Formula & Case & Method & Remark & Result \\
\hline
the reaction Rh(EtCp)(CO)2* → Rh(EtCp)(CO)* + CO* on Rh(111) & - & harmonic transition-state theory on optB88-vdW//rev-vdW-DF2 & the same calculation in rev-vdW-DF2 missed its lab check on barriers; it probably has a faster way to split & log10 of the forward rate constant in s⁻¹ at 200 °C 12.6; log10 of the forward rate constant in s⁻¹ at 300 °C 12.6; log10 of the forward rate constant in s⁻¹ at 400 °C 12.7; log10 of the backward rate constant in site⁻¹ s⁻¹ at 300 °C and unit coverages 7.9; log10 γ at 300 °C, γ = reaction probability per gas-surface collision 0.0 \\
reaction Ti(cyclo[CCHCHCHCH])* → Ti* + cyclo[CCHCHCHCH]* on Si-terminated TiSi(210) (axes b < c < a) & - & harmonic transition-state theory on RPBE//rev-vdW-DF2 & - & log10 of the forward rate constant in s⁻¹ at 200 °C -6.2; log10 of the forward rate constant in s⁻¹ at 300 °C -3.0; log10 of the forward rate constant in s⁻¹ at 400 °C -0.6; log10 of the backward rate constant in site⁻¹ s⁻¹ at 300 °C and unit coverages 9.1 \\
the reaction SiHBr* → SiBr* + H* on Mo(321) & - & harmonic transition-state theory on optB88-vdW//rev-vdW-DF2 & the same calculation in rev-vdW-DF2 missed its lab check on barriers; the path may rise further; only an estimate, as no saddle converged & log10 of the forward rate constant in s⁻¹ at 200 °C 10.7; log10 of the forward rate constant in s⁻¹ at 300 °C 11.2; log10 of the forward rate constant in s⁻¹ at 400 °C 11.4; log10 of the backward rate constant in site⁻¹ s⁻¹ at 300 °C and unit coverages 13.1 \\
reaction Ru(cod)(CO)* → Ru(CO)* + cod* on Ru(0001) & cod: 1,5-cyclooctadiene & harmonic transition-state theory on optB88-vdW//rev-vdW-DF2 & the same calculation in rev-vdW-DF2 missed its lab check on barriers; the barrier may be too low, as DFT didn't follow the whole path; DFT didn't follow the whole path & log10 of the forward rate constant in s⁻¹ at 200 °C -0.2; log10 of the forward rate constant in s⁻¹ at 300 °C 2.1; log10 of the forward rate constant in s⁻¹ at 400 °C 3.7; log10 of the backward rate constant in site⁻¹ s⁻¹ at 300 °C and unit coverages 5.3 \\
the reaction SiHCl* → SiH* + Cl* on W(110) & - & harmonic transition-state theory on rev-vdW-DF2 & this method missed its lab check on barriers & log10 of the forward rate constant in s⁻¹ at 200 °C 7.4; log10 of the forward rate constant in s⁻¹ at 300 °C 8.2; log10 of the forward rate constant in s⁻¹ at 400 °C 8.8; log10 of the backward rate constant in site⁻¹ s⁻¹ at 300 °C and unit coverages 1.5 \\
the reaction SiH3N(CH3)2* → N(CH3)2* + SiH3* on Si-terminated tetragonal MoSi2(112) & - & harmonic transition-state theory on r²SCAN+rVV10//rev-vdW-DF2 & the same calculation in rev-vdW-DF2 missed its lab check on barriers & log10 of the forward rate constant in s⁻¹ at 200 °C 7.5; log10 of the forward rate constant in s⁻¹ at 300 °C 8.3; log10 of the forward rate constant in s⁻¹ at 400 °C 8.9; log10 of the backward rate constant in site⁻¹ s⁻¹ at 300 °C and unit coverages 1.2; log10 γ at 300 °C, γ = reaction probability per gas-surface collision 0.0 \\
elementary step CHNH$_2$* → NH$_2$* + CH* on TiN(100) with mixed N/Ti termination & - & harmonic transition-state theory on optB88-vdW//rev-vdW-DF2 & the same calculation in rev-vdW-DF2 missed its lab check on barriers & log10 of the forward rate constant in s⁻¹ at 200 °C 5.0; log10 of the forward rate constant in s⁻¹ at 300 °C 6.6; log10 of the forward rate constant in s⁻¹ at 400 °C 7.7; log10 of the backward rate constant in site⁻¹ s⁻¹ at 300 °C and unit coverages 5.6 \\
reaction Al(EtCp)Cl2* → Al(EtCp)Cl* + Cl* on Al-terminated RuAl(100) & - & harmonic transition-state theory on optB88-vdW//rev-vdW-DF2 & the same calculation in rev-vdW-DF2 missed its lab check on barriers; the saddle has no imaginary mode on a rigid slab & log10 of the forward rate constant in s⁻¹ at 200 °C 9.1; log10 of the forward rate constant in s⁻¹ at 300 °C 9.9; log10 of the forward rate constant in s⁻¹ at 400 °C 10.5; log10 of the backward rate constant in site⁻¹ s⁻¹ at 300 °C and unit coverages 11.9; log10 γ at 300 °C, γ = reaction probability per gas-surface collision 0.0 \\
surface reaction c-C6(ads) → chain-C6(ads) on Ir(111) & chain-C6: a chain of bare carbon atoms, ring-C6: a ring of bare carbon atoms & harmonic transition-state theory on optB88-vdW//rev-vdW-DF2 & the same calculation in rev-vdW-DF2 missed its lab check on barriers & log10 of the forward rate constant in s⁻¹ at 200 °C -0.6; log10 of the forward rate constant in s⁻¹ at 300 °C 1.9; log10 of the forward rate constant in s⁻¹ at 400 °C 3.8; common logarithm of the rate constant of the back reaction in s⁻¹ at 300 °C -1.2 \\
the reaction SiCl* → Cl* + Si* on Si/Ti-terminated C54-TiSi2(131) (axes a < b < c) & - & harmonic transition-state theory on optB88-vdW//rev-vdW-DF2 & the same calculation in rev-vdW-DF2 missed its lab check on barriers; the saddle is mainly another motion than the bond's breaking & log10 of the forward rate constant in s⁻¹ at 200 °C 12.1; log10 of the forward rate constant in s⁻¹ at 300 °C 12.1; log10 of the forward rate constant in s⁻¹ at 400 °C 12.1; log10 of the backward rate constant in site⁻¹ s⁻¹ at 300 °C and unit coverages 2.5 \\